Calculated properties

[LAK on r2SCAN geometries] a-InGaZnO4 (cooling rate 3 K/ps), In atom (bonded to 6 O; 3.39 Å from the defect) at interstitial H (charge -1; as a hydroxyl; nearest metals In at 2.5 Å, Zn at 2.6 Å, In at 2.6 Å, Ga at 2.8 Å and Zn at 2.8 Å) (remark: such values missed their lab check, which had only other elements; a learned potential made the glass; it may ionize in a larger cell; metals trap two of the electrons, and in HSE06 such forms are almost never as stable as charge +1; the sign means little, as η is near 1): ¹¹⁵In quadrupolar coupling constant C_Q = -150 MHz